formula  case  theory  remark  result
reaction ZrCpCl2* → ZrCl2* + (Cp)* on Al-terminated D023-ZrAl3(110)  -  harmonic transition-state theory on RPBE//rev-vdW-DF2  only an estimate, as no saddle converged  log10 of the forward rate constant in s⁻¹ (200 °C) -2.4; log10 of the forward rate constant in s⁻¹ (300 °C) 0.5; log10 of the forward rate constant in s⁻¹ (400 °C) 2.5; log10 of the backward rate constant in s⁻¹ (300 °C, per site at unit coverages) 4.4
reaction Rh(cod)(Cp)* + O* → Rh(cyclo[CH2CH2CHCHCH2CHCHCH])(Cp)* + OH* on Rh(211) precovered with 7.9 O per nm²  1.78 nm² cell, cod: 1,5-cyclooctadiene  harmonic transition-state theory on RPBE//rev-vdW-DF2  the surface itself rearranges; the layer rearranges into a higher form than its reference, and a lower one may exist; an adsorbate's ring lies on the surface, and has nearly left its metal; the barrier may be too high, as the path starts above the reactants' lowest state; may be too fast, as any rise to the separated fragments isn't counted  log10 of the forward rate constant in s⁻¹ (200 °C, per site at unit coverages) 13.0; log10 of the forward rate constant in s⁻¹ (300 °C, per site at unit coverages) 13.1; log10 of the forward rate constant in s⁻¹ (400 °C, per site at unit coverages) 13.1
reaction H2* → 2 H* on Si-terminated C54-TiSi2(111) precovered with 17.6 H per nm²  1.36 nm² cell  harmonic transition-state theory on RPBE//rev-vdW-DF2  the surface itself rearranges; the layer has a lower arrangement that the search missed; the barrier may be too high, as the path starts above the reactants' lowest state; the layer rearranges into a higher form than its reference, and a lower one may exist; the search may have missed a lower arrangement of the layer; may include a further rebuilding of the surface; DFT didn't follow the whole path  log10 of the forward rate constant in s⁻¹ (200 °C) 3.9; log10 of the forward rate constant in s⁻¹ (300 °C) 5.2; log10 of the forward rate constant in s⁻¹ (400 °C) 6.1; log10 of the backward rate constant in s⁻¹ (300 °C, per site at unit coverages) 7.8
CH2OH_ads → CHOH_ads + H_ads on aluminum-terminated Ni2Al3(10-11)  -  harmonic transition-state theory on r2SCAN+rVV10//rev-vdW-DF2  the same calculation in rev-vdW-DF2 missed its lab check on barriers  log10 of the forward rate constant in s⁻¹ (200 °C) -4.3; log10 of the forward rate constant in s⁻¹ (300 °C) -1.2; log10 of the forward rate constant in s⁻¹ (400 °C) 1.0; log10 of the backward rate constant in s⁻¹ (300 °C, per site at unit coverages) 2.4
the reaction AlH(CH3)2* → AlH(CH3)* + CH3* on Al/Ni-terminated NiAl(110) precovered with 1.2 iPr-dad per nm²  1.64 nm² cell, iPr-dad: 1,4-diisopropyl-1,4-diazabutadiene  harmonic transition-state theory on rev-vdW-DF2  this method missed its lab check on clean surfaces' barriers  log10 of the forward rate constant in s⁻¹ (200 °C) 6.2; log10 of the forward rate constant in s⁻¹ (300 °C) 7.2; log10 of the forward rate constant in s⁻¹ (400 °C) 7.9; log10 of the backward rate constant in s⁻¹ (300 °C, per site at unit coverages) 11.7; log10 of the reaction probability per collision from the gas (300 °C, if the layer doesn't block it) 0.0
the reaction Al(C2H5)2I* → Al(C2H5)2* + I* on Al/Cu-terminated θ-CuAl2(101)  -  harmonic transition-state theory on r2SCAN+rVV10//rev-vdW-DF2  the same calculation in rev-vdW-DF2 missed its lab check on barriers; a bond is so stretched that an adsorbate may be little more than its pieces; no saddle was found on the path  log10 of the forward rate constant in s⁻¹ (200 °C) 11.7; log10 of the forward rate constant in s⁻¹ (300 °C) 12.0; log10 of the forward rate constant in s⁻¹ (400 °C) 12.2
reaction Rh(cyclo[CCHCHCHCH])(CO)2* → Rh(CO)2* + cyclo[CCHCHCHCH]* on Si-terminated MnP-type RhSi(011) (axes b < a < c)  -  harmonic transition-state theory on RPBE//rev-vdW-DF2  an adsorbate's ring lies on the surface, and has nearly left its metal  log10 of the forward rate constant in s⁻¹ (200 °C) 6.3; log10 of the forward rate constant in s⁻¹ (300 °C) 7.5; log10 of the forward rate constant in s⁻¹ (400 °C) 8.3
decomposition of surface-bound CH3CH2OH to surface-bound CH3CH2O and H on Mo(110) with 1.8 coadsorbed CH2CHCHCH2 per nm²  1.12 nm² cell  harmonic transition-state theory on RPBE//rev-vdW-DF2  the layer has a lower arrangement that the search missed  log10 of the forward rate constant in s⁻¹ (200 °C) 11.3; log10 of the forward rate constant in s⁻¹ (300 °C) 11.7; log10 of the forward rate constant in s⁻¹ (400 °C) 12.0; log10 of the backward rate constant in s⁻¹ (300 °C, per site at unit coverages) -1.6
reaction Ir(cod)(Cp)* + O* → Ir(cod)* + cyclo[CH(O)CHCHCHCH]* on Ir(100)  cod: 1,5-cyclooctadiene  harmonic transition-state theory on optB88-vdW//rev-vdW-DF2  the same calculation in rev-vdW-DF2 missed its lab check on barriers; the path may rise further; the barrier may be too low, as DFT didn't follow the whole path; only an estimate, as no saddle converged  log10 of the forward rate constant in s⁻¹ (200 °C, per site at unit coverages) 11.0; log10 of the forward rate constant in s⁻¹ (300 °C, per site at unit coverages) 11.2; log10 of the forward rate constant in s⁻¹ (400 °C, per site at unit coverages) 11.3; log10 of the backward rate constant in s⁻¹ (300 °C, per site at unit coverages) -15.0
*Co(CO) → *Co + *CO on Co(0001)  -  harmonic transition-state theory on optB88-vdW//rev-vdW-DF2  the same calculation in rev-vdW-DF2 missed its lab check on barriers; a ligand is bound by another atom than usual  log10 of the forward rate constant in s⁻¹ (200 °C) 12.1; log10 of the forward rate constant in s⁻¹ (300 °C) 12.2; log10 of the forward rate constant in s⁻¹ (400 °C) 12.3
the reaction cyclo[CH(SiI3)CHCHCHCH]* → cyclo[CH(SiI2)CHCHCHCH]* + I* on Si-terminated ZrSi2(021) (axes c < a < b)  -  harmonic transition-state theory on RPBE//rev-vdW-DF2  -  log10 of the forward rate constant in s⁻¹ (200 °C) 6.1; log10 of the forward rate constant in s⁻¹ (300 °C) 7.3; log10 of the forward rate constant in s⁻¹ (400 °C) 8.1; log10 of the backward rate constant in s⁻¹ (300 °C, per site at unit coverages) 2.2; log10 of the reaction probability per collision from the gas (300 °C) -13.3
the reaction Ir(CO)* → Ir* + CO* on Al/Ir-terminated IrAl(110) precovered with 6.8 Al(CH3) per nm²  1.02 nm² cell  harmonic transition-state theory on RPBE//rev-vdW-DF2  the barrier may be too high, as the path starts above the reactants' lowest state  log10 of the forward rate constant in s⁻¹ (200 °C) -22.2; log10 of the forward rate constant in s⁻¹ (300 °C) -16.1; log10 of the forward rate constant in s⁻¹ (400 °C) -11.9